How well do first-principles methods describe 1T-FeI2?

Lattice constant c. Measurements give 6.75 Å (CdI2 type) and 6.74 Å (CdI2 type). Calculations give 8.601 Å with RPBE, 7.555 Å with PBE0, 6.593 Å with vdW-DF3-opt2, 7.056 Å with DFT (r2SCAN), 7.154 Å with BEEF-vdW, 5.987 Å with DFT-LDA, 6.729 Å with r²SCAN+rVV10, 7.54 Å with hybrid DFT (HSE06), 6.7 Å with DFT (PBEsol), 6.803 Å with r²SCAN+D4, 7.575 Å with DFT (PBE), 6.979 Å with MS2, 6.686 Å with optB88-vdW and 6.693 Å with rVV10.

Density. Experiment gives 5.32 g/cm³, 5.31 g/cm³ (hexagonal), 5.315 g/cm³ and 5.3 g/cm³. Calculations give 4.85 g/cm³ with DFT (PBE), 5.408 g/cm³ with rVV10, 5.44 g/cm³ with r²SCAN+rVV10, 5.64 g/cm³ with rev-vdW-DF2 and 5.31 g/cm³ with r²SCAN+U+rVV10.